Calculated properties

Within r2SCAN+rVV10, an F atom (bonded to W; F-W 1.85 Å) of intact adsorbed WF6 on clean NiAl(110) (adsorption density 1.08 nm⁻²) (remark: partly dissociated, with a bond stretched by over 18%; may be in another magnetic state; at best metastable, as a reacted form is lower) is found to have a z coordinate relative to the highest non-hydrogen atom of the slab without adsorbate of 2.7 Å.